Relaxed structures from a DFT study of Al(N(CH3)2)3 adsorbed on Al-terminated RuAl(100) precovered with 1.9 (EtCp) per nm²

They can include metastable forms and reference structures, such as a clean host or a free molecule. Learned potentials proposed many of the starting structures, and made any amorphous part.

A slab (Al73C27H45N3Ru54), relaxed in rev-vdW-DF2 with the first 72 atoms held:
202
Lattice="12.6974 0 0 0 12.6974 0 0 0 30" pbc="T T F"
Al 0 0 6
Al 4.233 0 6
Al 8.465 0 6
Al 2.116 2.116 6
Al 6.349 2.116 6
Al 10.581 2.116 6
Al 0 4.233 6
Al 4.233 4.233 6
Al 8.465 4.233 6
Al 2.116 6.349 6
Al 6.349 6.349 6
Al 10.581 6.349 6
Al 0 8.465 6
Al 4.233 8.465 6
Al 8.465 8.465 6
Al 2.116 10.581 6
Al 6.349 10.581 6
Al 10.581 10.581 6
Ru 2.116 0 7.496
Ru 6.349 0 7.496
Ru 10.581 0 7.496
Ru 0 2.116 7.496
Ru 4.233 2.116 7.496
Ru 8.465 2.116 7.496
Ru 2.116 4.233 7.496
Ru 6.349 4.233 7.496
Ru 10.581 4.233 7.496
Ru 0 6.349 7.496
Ru 4.233 6.349 7.496
Ru 8.465 6.349 7.496
Ru 2.116 8.465 7.496
Ru 6.349 8.465 7.496
Ru 10.581 8.465 7.496
Ru 0 10.581 7.496
Ru 4.233 10.581 7.496
Ru 8.465 10.581 7.496
Al 0 0 8.993
Al 4.233 0 8.993
Al 8.465 0 8.993
Al 2.116 2.116 8.993
Al 6.349 2.116 8.993
Al 10.581 2.116 8.993
Al 0 4.233 8.993
Al 4.233 4.233 8.993
Al 8.465 4.233 8.993
Al 2.116 6.349 8.993
Al 6.349 6.349 8.993
Al 10.581 6.349 8.993
Al 0 8.465 8.993
Al 4.233 8.465 8.993
Al 8.465 8.465 8.993
Al 2.116 10.581 8.993
Al 6.349 10.581 8.993
Al 10.581 10.581 8.993
Ru 2.116 0 10.489
Ru 6.349 0 10.489
Ru 10.581 0 10.489
Ru 0 2.116 10.489
Ru 4.233 2.116 10.489
Ru 8.465 2.116 10.489
Ru 2.116 4.233 10.489
Ru 6.349 4.233 10.489
Ru 10.581 4.233 10.489
Ru 0 6.349 10.489
Ru 4.233 6.349 10.489
Ru 8.465 6.349 10.489
Ru 2.116 8.465 10.489
Ru 6.349 8.465 10.489
Ru 10.581 8.465 10.489
Ru 0 10.581 10.489
Ru 4.233 10.581 10.489
Ru 8.465 10.581 10.489
Al 4.236 0.003 11.979
Al 8.461 0.021 11.968
Al 2.138 2.114 11.967
Al 6.34 2.117 11.978
Al 10.552 2.121 11.958
Al 4.235 4.212 11.969
Al 8.471 4.228 11.976
Al 12.695 4.261 11.968
Al 2.088 6.349 11.964
Al 6.37 6.346 11.966
Al 10.578 6.349 11.98
Al 8.47 8.435 11.958
Al 0.002 8.466 11.981
Al 4.229 8.495 11.964
Al 2.12 10.576 11.98
Al 6.327 10.586 11.969
Al 10.613 10.578 11.962
Al 0.003 12.675 11.968
Ru 12.691 2.124 13.395
Ru 4.23 6.36 13.397
Ru 8.476 10.574 13.391
Ru 2.103 0.025 13.505
Ru 2.119 4.224 13.496
Ru 10.603 4.207 13.533
Ru 6.329 4.254 13.509
Ru 2.146 8.439 13.534
Ru 6.351 8.464 13.486
Ru 10.557 8.494 13.529
Ru 6.369 12.681 13.516
Ru 10.581 12.695 13.489
Ru 8.478 2.078 13.556
Ru 4.192 2.156 13.574
Ru 0.019 6.32 13.564
Ru 8.428 6.368 13.558
Ru 4.271 10.557 13.569
Ru 12.675 10.616 13.565
Al 4.233 0.007 14.767
Al 6.336 2.118 14.766
Al 8.452 4.225 14.751
Al 10.572 6.352 14.752
Al 0.004 8.469 14.751
Al 2.123 10.593 14.755
Al 10.627 2.077 14.868
Al 2.172 6.306 14.895
Al 4.282 8.414 14.947
Al 8.429 8.516 14.886
Al 10.531 10.626 14.945
Al 12.695 0.073 14.957
Al 2.044 2.134 14.994
Al 0.034 4.17 14.972
Al 4.229 4.314 14.972
Al 6.284 6.365 14.988
Al 6.427 10.572 14.968
Al 8.481 12.623 14.981
C 1.085 2.134 16.824
C 4.311 5.223 16.847
C 5.368 6.381 16.841
C 7.332 10.623 16.84
C 8.491 11.683 16.822
C 0.1 0.921 16.863
C 0.167 3.384 16.933
C 4.526 7.668 16.973
C 9.78 10.842 16.961
H 10.273 4.602 17.137
C 3.002 5.91 17.111
C 8.023 9.313 17.1
C 11.476 1.514 17.2
H 11.259 8.451 17.227
C 11.537 2.889 17.321
C 3.182 7.277 17.317
C 9.39 9.495 17.305
H 8.699 2.589 17.391
H 7.497 8.408 17.428
H 2.21 9.19 17.365
H 10.605 0.918 17.488
H 2.109 5.382 17.457
H 4.958 8.53 17.502
H 10.636 11.272 17.504
H 3.281 12.603 17.527
H 0.401 0.122 17.565
H 0.536 4.194 17.582
H 4.531 4.444 17.597
H 1.13 7.81 17.648
H 6.581 10.849 17.618
H 1.797 2.099 17.665
H 6.078 6.276 17.685
H 9.88 7.449 17.72
H 8.381 12.396 17.66
C 10.33 8.453 17.831
C 10.467 3.788 17.866
C 2.14 8.205 17.865
H 4.484 11.374 18.017
C 9.154 3.109 18.252
C 3.636 11.976 18.38
H 8.426 3.847 18.62
H 2.804 11.279 18.618
H 10.897 4.301 18.749
H 9.306 2.361 19.045
C 10.699 8.695 19.303
H 2.399 1.481 19.41
H 4.762 2.883 19.357
C 2.303 8.394 19.381
H 11.181 9.675 19.433
N 4.012 0.079 19.524
H 6.247 3.833 19.619
H 3.297 8.799 19.622
H 6.694 9.6 19.639
H 8.704 11.066 19.644
H 11.398 7.922 19.655
H 1.545 9.092 19.768
H 2.192 7.434 19.908
H 9.805 8.669 19.943
Al 5.681 0.318 20.134
C 2.88 0.775 20.115
C 5.519 3.154 20.108
H 8.575 0.017 20.299
N 6.772 11.615 20.325
H 2.097 0.059 20.441
H 5.184 10.227 20.364
C 6.282 10.251 20.437
C 8.219 11.681 20.425
N 6.163 1.965 20.64
H 5.014 3.741 20.902
H 3.195 1.351 20.999
H 7.979 2.911 21.227
H 6.566 9.797 21.408
H 8.579 11.313 21.408
C 7.162 2.286 21.642
H 7.613 1.372 22.055
H 6.72 2.852 22.486

A slab (Al73C27H45N3Ru54), relaxed in rev-vdW-DF2 with the first 72 atoms held:
202
Lattice="12.6974 0 0 0 12.6974 0 0 0 30" pbc="T T F"
Al 0 0 6
Al 4.232 0 6
Al 8.465 0 6
Al 2.116 2.116 6
Al 6.349 2.116 6
Al 10.581 2.116 6
Al 0 4.232 6
Al 4.232 4.232 6
Al 8.465 4.232 6
Al 2.116 6.349 6
Al 6.349 6.349 6
Al 10.581 6.349 6
Al 0 8.465 6
Al 4.232 8.465 6
Al 8.465 8.465 6
Al 2.116 10.581 6
Al 6.349 10.581 6
Al 10.581 10.581 6
Ru 2.116 0 7.496
Ru 6.349 0 7.496
Ru 10.581 0 7.496
Ru 0 2.116 7.496
Ru 4.232 2.116 7.496
Ru 8.465 2.116 7.496
Ru 2.116 4.232 7.496
Ru 6.349 4.232 7.496
Ru 10.581 4.232 7.496
Ru 0 6.349 7.496
Ru 4.232 6.349 7.496
Ru 8.465 6.349 7.496
Ru 2.116 8.465 7.496
Ru 6.349 8.465 7.496
Ru 10.581 8.465 7.496
Ru 0 10.581 7.496
Ru 4.232 10.581 7.496
Ru 8.465 10.581 7.496
Al 0 0 8.993
Al 4.232 0 8.993
Al 8.465 0 8.993
Al 2.116 2.116 8.993
Al 6.349 2.116 8.993
Al 10.581 2.116 8.993
Al 0 4.232 8.993
Al 4.232 4.232 8.993
Al 8.465 4.232 8.993
Al 2.116 6.349 8.993
Al 6.349 6.349 8.993
Al 10.581 6.349 8.993
Al 0 8.465 8.993
Al 4.232 8.465 8.993
Al 8.465 8.465 8.993
Al 2.116 10.581 8.993
Al 6.349 10.581 8.993
Al 10.581 10.581 8.993
Ru 2.116 0 10.489
Ru 6.349 0 10.489
Ru 10.581 0 10.489
Ru 0 2.116 10.489
Ru 4.232 2.116 10.489
Ru 8.465 2.116 10.489
Ru 2.116 4.232 10.489
Ru 6.349 4.232 10.489
Ru 10.581 4.232 10.489
Ru 0 6.349 10.489
Ru 4.232 6.349 10.489
Ru 8.465 6.349 10.489
Ru 2.116 8.465 10.489
Ru 6.349 8.465 10.489
Ru 10.581 8.465 10.489
Ru 0 10.581 10.489
Ru 4.232 10.581 10.489
Ru 8.465 10.581 10.489
Al 8.464 8.451 11.949
Al 4.235 0.002 11.972
Al 8.467 0.019 11.965
Al 2.127 2.115 11.956
Al 6.353 2.119 11.975
Al 10.559 2.114 11.964
Al 4.231 4.217 11.959
Al 8.47 4.222 11.974
Al 0.004 4.251 11.963
Al 2.104 6.349 11.954
Al 6.362 6.349 11.96
Al 10.578 6.343 11.968
Al 0.002 8.461 11.966
Al 4.23 8.478 11.956
Al 2.119 10.583 11.969
Al 6.331 10.582 11.957
Al 10.599 10.589 11.956
Al 12.693 12.687 11.959
Ru 8.466 10.596 13.449
Ru 2.115 0.002 13.526
Ru 10.566 0.013 13.537
Ru 12.679 2.139 13.461
Ru 2.114 4.229 13.525
Ru 6.337 4.248 13.517
Ru 10.605 4.214 13.529
Ru 4.252 6.34 13.467
Ru 2.121 8.469 13.527
Ru 6.342 8.459 13.513
Ru 10.58 8.474 13.515
Ru 6.364 12.691 13.517
Ru 4.221 2.143 13.574
Ru 8.49 2.077 13.592
Ru 0 6.32 13.572
Ru 8.436 6.355 13.557
Ru 4.252 10.569 13.58
Ru 12.686 10.587 13.566
Al 8.467 4.221 14.743
Al 2.158 6.341 14.744
Al 4.248 0.009 14.773
Al 12.683 0.049 14.76
Al 2.061 2.119 14.778
Al 6.357 2.117 14.767
Al 10.562 6.345 14.755
Al 4.242 8.41 14.799
Al 8.451 8.512 14.75
Al 12.696 8.45 14.771
Al 2.119 10.585 14.79
Al 6.413 10.568 14.816
Al 10.526 10.597 14.8
Al 10.632 2.115 14.896
Al 0.025 4.183 14.929
Al 4.222 4.295 14.855
Al 6.305 6.365 14.924
Al 8.463 12.623 14.942
H 10.438 5.363 16.987
C 5.996 6.389 17.148
C 8.35 12.162 17.148
H 6.161 11.599 17.238
C 0.826 2.482 17.32
C 0.182 3.769 17.266
H 6.101 4.152 17.262
C 5.494 5.053 17.293
H 1.585 6.576 17.301
H 9.966 8.091 17.257
C 7.208 11.282 17.275
H 8.298 0.529 17.401
C 12.535 1.504 17.423
H 1.906 2.317 17.361
H 8.649 3.593 17.362
H 7.036 6.662 17.351
C 4.872 7.264 17.4
C 9.505 11.349 17.443
H 0.006 0.427 17.51
C 11.256 2.153 17.451
C 11.482 3.553 17.47
H 0.68 4.714 17.489
C 4.108 5.113 17.506
H 4.929 8.35 17.493
H 11.918 9.672 17.541
C 7.676 9.989 17.549
C 3.726 6.495 17.605
H 3.091 10.371 17.634
H 10.518 11.734 17.559
H 10.314 1.666 17.707
H 3.457 4.259 17.702
H 7.056 9.109 17.72
C 9.102 10.023 17.664
H 2.652 0.156 17.785
C 10.511 4.633 17.827
H 2.309 8.084 17.83
H 5.203 1.413 18.007
C 2.36 6.995 17.979
H 6.884 1.996 18.099
C 9.96 8.853 18.064
C 9.113 4.155 18.195
H 8.453 4.999 18.44
C 11.405 9.213 18.404
C 5.973 1.781 18.705
H 10.938 5.218 18.663
H 11.974 8.315 18.688
C 3.299 10.417 18.731
C 2.89 0.07 18.869
H 9.487 8.357 18.932
H 4 9.604 18.97
H 5.628 2.756 19.108
H 9.137 3.478 19.062
N 3.839 11.701 19.119
H 3.277 1.04 19.214
H 11.455 9.929 19.24
H 2.339 10.199 19.246
C 1.986 6.639 19.425
H 1.929 12.588 19.393
H 2.002 5.55 19.583
H 0.979 7.005 19.678
N 6.237 0.827 19.757
Al 5.469 11.908 19.848
H 8.271 1.355 20.106
H 2.704 7.089 20.127
H 8.182 11.107 20.382
H 7.9 9.359 20.545
C 7.299 1.269 20.639
N 6.18 10.576 20.804
C 7.606 10.354 20.941
H 5.588 8.541 21.029
H 7.076 2.265 21.072
H 4.324 9.753 21.388
H 7.436 0.564 21.472
C 5.402 9.546 21.466
H 7.927 10.388 22.003
H 5.651 9.48 22.544

A slab (Al73C27H45N3Ru54), relaxed in rev-vdW-DF2 with the first 72 atoms held:
202
Lattice="12.6974 0 0 0 12.6974 0 0 0 30" pbc="T T F"
Al 0 0 6
Al 4.233 0 6
Al 8.465 0 6
Al 2.116 2.116 6
Al 6.349 2.116 6
Al 10.581 2.116 6
Al 0 4.233 6
Al 4.233 4.233 6
Al 8.465 4.233 6
Al 2.116 6.349 6
Al 6.349 6.349 6
Al 10.581 6.349 6
Al 0 8.465 6
Al 4.233 8.465 6
Al 8.465 8.465 6
Al 2.116 10.581 6
Al 6.349 10.581 6
Al 10.581 10.581 6
Ru 2.116 0 7.496
Ru 6.349 0 7.496
Ru 10.581 0 7.496
Ru 0 2.116 7.496
Ru 4.233 2.116 7.496
Ru 8.465 2.116 7.496
Ru 2.116 4.233 7.496
Ru 6.349 4.233 7.496
Ru 10.581 4.233 7.496
Ru 0 6.349 7.496
Ru 4.233 6.349 7.496
Ru 8.465 6.349 7.496
Ru 2.116 8.465 7.496
Ru 6.349 8.465 7.496
Ru 10.581 8.465 7.496
Ru 0 10.581 7.496
Ru 4.233 10.581 7.496
Ru 8.465 10.581 7.496
Al 0 0 8.993
Al 4.233 0 8.993
Al 8.465 0 8.993
Al 2.116 2.116 8.993
Al 6.349 2.116 8.993
Al 10.581 2.116 8.993
Al 0 4.233 8.993
Al 4.233 4.233 8.993
Al 8.465 4.233 8.993
Al 2.116 6.349 8.993
Al 6.349 6.349 8.993
Al 10.581 6.349 8.993
Al 0 8.465 8.993
Al 4.233 8.465 8.993
Al 8.465 8.465 8.993
Al 2.116 10.581 8.993
Al 6.349 10.581 8.993
Al 10.581 10.581 8.993
Ru 2.116 0 10.489
Ru 6.349 0 10.489
Ru 10.581 0 10.489
Ru 0 2.116 10.489
Ru 4.233 2.116 10.489
Ru 8.465 2.116 10.489
Ru 2.116 4.233 10.489
Ru 6.349 4.233 10.489
Ru 10.581 4.233 10.489
Ru 0 6.349 10.489
Ru 4.233 6.349 10.489
Ru 8.465 6.349 10.489
Ru 2.116 8.465 10.489
Ru 6.349 8.465 10.489
Ru 10.581 8.465 10.489
Ru 0 10.581 10.489
Ru 4.233 10.581 10.489
Ru 8.465 10.581 10.489
Al 2.129 2.12 11.949
Al 6.356 6.338 11.948
Al 12.693 12.695 11.935
Al 4.275 0.001 12.018
Al 6.342 2.09 12.001
Al 10.572 2.095 11.954
Al 4.233 4.217 11.976
Al 8.43 4.23 11.959
Al 0.009 4.25 11.961
Al 2.109 6.348 11.962
Al 10.594 6.374 11.964
Al 0.001 8.45 11.962
Al 4.222 8.485 11.957
Al 8.473 8.466 11.954
Al 2.139 10.568 11.958
Al 6.351 10.622 12.02
Al 10.567 10.588 11.97
Al 8.436 12.689 11.991
Ru 10.571 4.234 13.39
Ru 10.602 0.015 13.528
Ru 8.484 2.134 13.486
Ru 12.661 2.137 13.468
Ru 2.08 4.25 13.493
Ru 4.218 6.335 13.482
Ru 8.487 6.312 13.517
Ru 0.018 6.354 13.547
Ru 2.096 8.435 13.509
Ru 6.345 8.455 13.477
Ru 10.605 8.465 13.505
Ru 8.487 10.577 13.546
Ru 12.685 10.562 13.472
Ru 2.112 12.688 13.48
Ru 4.233 2.128 13.557
Ru 6.35 4.251 13.551
Ru 4.25 10.593 13.594
Ru 6.327 12.677 13.984
Al 0.018 0.005 14.721
Al 2.057 2.139 14.703
Al 4.206 8.426 14.745
Al 8.487 8.424 14.715
Al 2.071 10.55 14.744
Al 8.582 0.036 14.785
Al 6.389 2.23 14.824
Al 6.337 6.367 14.76
Al 8.533 4.213 14.947
Al 12.622 4.231 14.938
Al 4.182 4.279 14.867
Al 2.141 6.323 14.93
Al 10.617 6.302 14.851
Al 0.008 8.479 14.9
Al 10.646 10.586 14.89
Al 4.041 0.033 14.967
Al 10.598 2.183 14.974
Al 6.397 10.392 14.963
Al 6.146 12.513 16.655
C 10.598 3.119 16.813
C 11.78 4.156 16.834
C 9.319 3.998 16.913
N 6.485 10.559 16.949
N 4.229 0.092 16.971
H 4.405 2.192 17.037
H 8.476 11.248 17.009
H 8.778 1.277 17.136
C 2.368 5.905 17.088
H 10.502 8.38 17.057
H 2.866 3.72 17.188
C 3.237 4.741 17.227
C 11.122 5.462 17.164
H 1.285 5.802 17.222
C 11.293 9.109 17.184
H 4.743 9.362 17.223
H 3.537 10.808 17.156
H 0.678 0.319 17.261
C 9.752 5.324 17.317
C 12.675 8.819 17.257
H 8.298 9.512 17.34
C 11.129 10.513 17.281
H 2.777 1.573 17.415
H 7.836 6.272 17.418
H 0.404 7.832 17.437
C 3.865 1.39 17.547
H 8.475 3.59 17.488
H 11.664 6.339 17.524
C 0.651 10.058 17.54
C 7.838 10.508 17.508
H 10.2 11.036 17.488
H 11.648 0.383 17.597
H 12.556 3.891 17.578
C 3.118 7.014 17.603
C 12.412 11.093 17.558
H 10.672 2.452 17.693
H 5.73 3.392 17.725
H 2.745 8.034 17.696
H 6.276 8.613 17.692
C 5.714 9.562 17.694
C 3.448 11.77 17.673
H 2.39 12.063 17.672
C 4.463 5.159 17.774
H 9.178 7.361 17.753
H 1.705 10.122 17.782
C 8.82 6.333 17.917
C 12.576 12.552 17.877
C 4.386 6.567 17.964
N 6.989 0.654 18.066
C 8.379 1.035 18.135
H 6.552 4.894 18.092
C 5.619 4.341 18.27
H 5.192 7.163 18.381
H 9.023 0.237 18.576
H 4.082 1.439 18.629
H 7.838 10.713 18.593
H 5.544 9.861 18.746
H 3.763 11.641 18.726
H 8.531 1.934 18.768
H 5.468 0 19.398
C 0.181 0.138 19.355
C 6.5 0.378 19.408
C 8.661 6.112 19.43
H 0.279 1.221 19.534
H 8.344 5.083 19.651
H 1.114 12.346 19.673
C 5.489 4.058 19.775
H 9.617 6.287 19.945
H 7.911 6.8 19.85
H 7.123 12.313 19.929
H 6.519 1.282 20.047
H 4.592 3.456 19.986
H 12.068 12.452 19.991
H 6.368 3.512 20.15
H 5.401 4.997 20.341

A slab (Al73C27H45N3Ru54), relaxed in rev-vdW-DF2 with the first 72 atoms held:
202
Lattice="12.6974 0 0 0 12.6974 0 0 0 35" pbc="T T F"
Al 0 0 6
Al 4.233 0 6
Al 8.465 0 6
Al 2.116 2.116 6
Al 6.349 2.116 6
Al 10.581 2.116 6
Al 0 4.233 6
Al 4.233 4.233 6
Al 8.465 4.233 6
Al 2.116 6.349 6
Al 6.349 6.349 6
Al 10.581 6.349 6
Al 0 8.465 6
Al 4.233 8.465 6
Al 8.465 8.465 6
Al 2.116 10.581 6
Al 6.349 10.581 6
Al 10.581 10.581 6
Ru 2.116 0 7.496
Ru 6.349 0 7.496
Ru 10.581 0 7.496
Ru 0 2.116 7.496
Ru 4.233 2.116 7.496
Ru 8.465 2.116 7.496
Ru 2.116 4.233 7.496
Ru 6.349 4.233 7.496
Ru 10.581 4.233 7.496
Ru 0 6.349 7.496
Ru 4.233 6.349 7.496
Ru 8.465 6.349 7.496
Ru 2.116 8.465 7.496
Ru 6.349 8.465 7.496
Ru 10.581 8.465 7.496
Ru 0 10.581 7.496
Ru 4.233 10.581 7.496
Ru 8.465 10.581 7.496
Al 0 0 8.993
Al 4.233 0 8.993
Al 8.465 0 8.993
Al 2.116 2.116 8.993
Al 6.349 2.116 8.993
Al 10.581 2.116 8.993
Al 0 4.233 8.993
Al 4.233 4.233 8.993
Al 8.465 4.233 8.993
Al 2.116 6.349 8.993
Al 6.349 6.349 8.993
Al 10.581 6.349 8.993
Al 0 8.465 8.993
Al 4.233 8.465 8.993
Al 8.465 8.465 8.993
Al 2.116 10.581 8.993
Al 6.349 10.581 8.993
Al 10.581 10.581 8.993
Ru 2.116 0 10.489
Ru 6.349 0 10.489
Ru 10.581 0 10.489
Ru 0 2.116 10.489
Ru 4.233 2.116 10.489
Ru 8.465 2.116 10.489
Ru 2.116 4.233 10.489
Ru 6.349 4.233 10.489
Ru 10.581 4.233 10.489
Ru 0 6.349 10.489
Ru 4.233 6.349 10.489
Ru 8.465 6.349 10.489
Ru 2.116 8.465 10.489
Ru 6.349 8.465 10.489
Ru 10.581 8.465 10.489
Ru 0 10.581 10.489
Ru 4.233 10.581 10.489
Ru 8.465 10.581 10.489
Al 4.23 0.001 11.972
Al 2.114 2.1 11.967
Al 6.349 2.121 11.969
Al 10.573 2.144 11.972
Al 4.25 4.236 11.959
Al 8.471 4.21 11.975
Al 12.684 4.243 11.966
Al 6.326 6.344 11.962
Al 10.601 6.338 11.987
Al 2.111 6.361 11.968
Al 0.001 8.462 11.972
Al 4.23 8.46 11.961
Al 8.47 8.483 11.966
Al 2.11 10.59 11.971
Al 6.352 10.588 11.961
Al 10.579 10.558 11.96
Al 0.033 12.694 11.964
Al 8.445 12.692 11.979
Ru 10.594 0.001 13.397
Ru 8.455 6.345 13.409
Ru 4.216 2.121 13.512
Ru 8.486 2.112 13.516
Ru 12.68 2.106 13.483
Ru 2.115 4.221 13.454
Ru 6.376 8.449 13.497
Ru 2.117 8.461 13.545
Ru 10.554 8.462 13.516
Ru 4.231 10.583 13.516
Ru 8.483 10.568 13.531
Ru 12.672 10.613 13.529
Ru 2.088 0.033 13.59
Ru 10.595 4.218 13.562
Ru 6.356 4.266 13.556
Ru 4.261 6.345 13.552
Ru 12.668 6.333 13.569
Ru 6.379 12.694 13.553
Al 6.364 2.134 14.748
Al 4.239 0.015 14.772
Al 0.044 4.188 14.848
Al 4.19 4.225 14.806
Al 2.119 6.302 14.767
Al 4.267 8.464 14.769
Al 12.659 8.477 14.755
Al 2.095 10.597 14.771
Al 6.374 10.554 14.766
Al 2.077 2.18 14.918
Al 8.489 4.259 14.875
Al 10.566 10.614 14.88
Al 8.551 0.004 14.959
Al 12.624 0.051 14.969
Al 10.574 2.073 14.99
Al 6.421 6.383 14.982
Al 10.498 6.352 14.975
Al 8.478 8.424 14.996
C 9.401 0.087 16.846
C 10.568 1.139 16.832
C 8.467 7.502 16.837
C 11.855 0.275 16.945
C 9.642 6.463 16.864
C 7.186 6.629 16.951
C 1.965 2.534 17.1
H 5.864 4.141 17.152
C 8.993 5.162 17.204
H 0.531 10.492 17.204
C 10.064 11.484 17.171
H 1.889 1.463 17.311
C 0.862 3.455 17.305
H 12.654 6.295 17.266
C 11.43 11.636 17.343
H 7.76 2.452 17.384
H 4.162 2.852 17.408
H 12.515 3.15 17.404
C 3.163 3.284 17.356
C 7.626 5.297 17.363
H 11.347 8.782 17.416
H 9.555 4.273 17.508
H 6.361 7.056 17.543
H 9.51 10.594 17.484
H 8.608 0.324 17.577
H 12.664 0.693 17.562
C 2.81 4.611 17.631
C 1.386 4.719 17.632
H 10.426 6.724 17.594
H 10.481 1.82 17.702
H 8.541 8.197 17.695
C 6.673 4.274 17.897
H 3.499 5.424 17.867
C 12.387 10.636 17.914
C 0.603 5.92 18.081
C 7.274 2.919 18.257
H 1.309 6.738 18.311
C 11.792 9.286 18.291
H 6.499 2.228 18.622
H 12.564 8.625 18.706
H 6.173 4.716 18.78
H 0.151 11.107 18.803
H 8.038 3.012 19.044
H 10.997 9.392 19.045
H 11.697 4.829 19.083
C 12.434 5.614 19.31
H 11.881 6.505 19.641
H 0.357 5.261 20.148
H 0.969 8.168 20.79
H 1.446 10.989 20.981
H 3.273 7.271 21.075
H 1.714 0.035 21.238
C 1.27 11.818 21.682
H 0.175 11.988 21.739
C 0.929 8.271 21.894
H 0.239 9.094 22.131
C 3.161 7.425 22.169
H 0.483 7.334 22.285
N 2.244 8.511 22.459
H 2.811 6.462 22.594
H 4.16 7.632 22.579
N 1.844 11.524 22.983
Al 2.681 9.991 23.366
H 2.141 0.853 23.564
C 1.659 12.617 23.92
H 0.585 0.149 24.072
H 4.525 11.961 24.364
N 3.968 9.94 24.605
H 5.871 10.868 24.775
H 2.089 12.369 24.902
C 4.798 11.077 24.958
H 3.668 7.908 25.092
H 5.37 8.439 25.167
C 4.323 8.75 25.357
H 4.699 11.343 26.03
H 4.228 8.917 26.449
